Formula; Method; C-Si bond length in the transition state (breaking bond) [Å]; Imaginary frequency of the transition state (magnitude, rigid slab) [cm-1]; net Bader charge of the adsorbate at the transition state [e]; ZPE correction to Ea,fwd [eV]
surface step SiF2CH3* → CH3* + SiF2* on silicon/titanium-terminated C54-TiSi2(131), cell axes a < b < c; rev-vdW-DF2; 3.55; 85; -0.94; -0.08